Calculations on the reaction O-H* + TiCl4 → O-TiCl3* + HCl on Cu2O(100) slab with 5.6 bridge-bonded OH per nm² (native Cu oxide model) (1.43 nm² cell) with HSE06-D3(BJ)//r2SCAN+rVV10 (remark: r2SCAN+rVV10 missed its lab check on barriers; includes a rearrangement of the surface) yield a ΔE‡ (from the adsorbed state) of 0.52 eV.
Calculations on the reaction CH2CH(CH)O* → CH2CH(C)O* + H* on Rh(211) with RPBE//rev-vdW-DF2 yield an activation energy from the adsorbed reactant of 0.48 eV.
With r²SCAN, we obtain for an O atom (bonded to 4 In; 3.03 Å from the defect) at an O vacancy holding one H (charge +1; as H on metal; the missing O was bonded to 2 In and 1 Ga; nearest metals Ga at 2.0 Å, In at 2.1 Å, In at 2.7 Å, Ga at 3.0 Å and Zn at 3.3 Å) in amorphous InGaZnO4 of low density (5.53 g/cm³) (remark: not checked against measurements; a learned potential made the glass; without the cell's charged background, about 0.2 eV higher per unit of positive charge; with the core hole its sign may differ) an O 1s XPS binding energy shift (initial-state approximation) referenced to the mean of all O sites in the defect-free film of -0.10 eV and an initial-state O 1s core-level binding energy shift relative to the same atom in the defect-free structure of 0.12 eV.
Calculations on iridium cluster (3 atoms) on SiO2 (α-cristobalite, (101) surface, 4.9 Si-CH3 per nm²) (unreacted with the surface) with r2SCAN+rVV10 (remark: this method missed its lab check; rests on an intact structure that is metastable against reacting with the surface) yield an energy of the heaped or upright form less the flat-lying form of -0.21 eV.
Calculations on the reaction Ru(chd)(CO)3* → Ru(cyclo[CH2CHCHCHCHCH])(CO)3* + H* on Ru(0001) precovered with 7.5 CO per nm² (1.59 nm² cell, chd: 1,3-cyclohexadiene) with harmonic transition-state theory on RPBE//rev-vdW-DF2 (remark: the barrier may be too high, as the path starts above the reactants' lowest state; the reactant is unbound in this method, so this means little) yield a log10 of the forward rate constant in s⁻¹ at 200 °C of -6.4, a log10 of the forward rate constant in s⁻¹ at 300 °C of -2.8 and a log10 of the forward rate constant in s⁻¹ at 400 °C of -0.3.
Calculations on the coherent twin boundary on (111) in Ge [Fd-3m] (with 10×10²⁰ free electrons per cm³) with r²SCAN yield a dilatation normal to the fault plane of 0.00 Å.
Calculations on B at an interstitial site in wurtzite AlN (charge +1, no free-carrier scattering, averaged over directions) with PBEsol (partly with r2SCAN force constants) + T-matrix and Boltzmann transport (remark: the same calculation in r2SCAN missed its lab check on dopants that give free carriers; the defect's scattering is probably a little low) yield a threshold defect concentration (10% decrease in lattice thermal conductivity κ_lat, 300 K) of 4.9e+18 cm^-3 and a threshold defect concentration (50% decrease in lattice thermal conductivity κ_lat, 300 K) of 7.7e+19 cm^-3.
With r2SCAN+rVV10, we obtain for a 5-layer stack of BN in Ab Bc Cb Bc Cb stacking (sites lettered from the bottom, anions in capitals) an out-of-plane distance between the interfacial atomic planes of layers 1 and 2 from the bottom of 3.278 Å, an out-of-plane distance between the interfacial atomic planes of layers 2 and 3 from the bottom of 3.272 Å, an out-of-plane distance between the interfacial atomic planes of layers 3 and 4 from the bottom of 3.269 Å and an out-of-plane distance between the interfacial atomic planes of layers 4 and 5 from the bottom of 3.285 Å.
With DFT-LDA, we obtain for Ga-doped m-ZrO2 (P21/c), 12.5 cat% Ga, with 3.12% compensating O vacancies (clamped to the polar phase's (001) plane at +2% biaxial strain, in its own lowest orientation, one quasi-random Zr28Ga4O62 cell) (remark: not checked against measurements) a mean static k value at fixed strain of 19.7, a static out-of-plane κ at fixed strain, long and twofold axes in the film plane of 21.9, an ε∞ (mean) of 5.17, a minimum principal value of the static relative permittivity tensor at fixed strain of 16.7, an intermediate principal value of the clamped static dielectric tensor of 20.2 and a maximum principal value of the clamped static dielectric tensor (constant strain) of 22.0.
With B3LYP-D4/C-PCM, we obtain for the third intermediate in the aqueous cleavage of the Si-Si bond of Si(SiH3)(OH)2-SiH3 (a cluster model of silicon) by water (helped by ethylenediamine) (3 further explicit waters, etchant at 1 mol/L, associative path; at this point: with the bond broken and a new group on the center) a distance between the central Si and the leaving Si of 4.122 Å.
Calculations on Si2H6_ads + Cl_ads → SiH3SiH2_ads + HCl_ads over IrSi(011) with Si termination (cell axes b < a < c) with optB88-vdW//rev-vdW-DF2 (remark: not checked against measurements; an adsorbate has partly split) yield a ΔE of reaction with adsorbates at infinite separation of -0.46 eV.
Calculations on gaseous CH3CCl3 (name: 1,1,1-trichloroethane) with ωB97M-V//ωB97X-D3(BJ) (remark: not checked against measurements; spin-contaminated) yield a vertical photodetachment energy of the anion (loosely associated fragments) of 3.98 eV.
Calculations on a Zn vacancy with added H near the interface of amorphous HfO2 on amorphous InGaZn4O7 (2.2 Å into the amorphous InGaZn4O7 from interface 1) with HISS (remark: one site in one model; the defect moves or rebonds away from this site; includes a wider rearrangement of the stack; the passivant doesn't stay bonded at the defect; not checked against measurements) yield a detachment energy of hydrogen as a free atom, with the charge state staying at +2 of 4.40 eV, a detachment energy of hydrogen as a free atom, with the charge state staying at +1 of 4.43 eV, an energy released on binding a free H atom, with the Fermi level at the valence-band maximum of amorphous InGaZn4O7 of 5.89 eV and an energy gain on capture of a free H atom (positive if bound), Fermi level at the centre of the a-InGaZn4O7 gap of 4.40 eV.
With r2SCAN+SOC, we obtain for Pu2C3-type La2C3 (r2SCAN structure) a product of bulk resistivity and electron mean free path, ρ₀λ, for constant mean free path of 50.9 ×10⁻¹⁶ Ω m².
Calculations on an antiparallel bilayer of PtSe2 with its upper layer shifted 5/12 of the cell's long diagonal from AbC CbA stacking (at -4% biaxial strain, sites lettered from the bottom, anions in capitals, AbC AcB is at 1/3) with r2SCAN+rVV10 (remark: not checked against measurements) yield an energy referenced to the AbC AcB stacking order of 10.13 meV per unit cell, a vertical separation between the closest atomic planes of neighboring layers of 3.220 Å and an electrostatic potential of the top vacuum region relative to the bottom one of 39.6 mV.
Calculations on rock salt GaN with compensating vacancies on 2.08% of the cation sites and compensating vacancies on 2.08% of the N sites (stress-free, Ga47N47 cell) with HSE06 on r2SCAN+rVV10 geometries (remark: this method missed its lab check) yield a calculated band gap Eg (counting any defect levels) of 1.81 eV.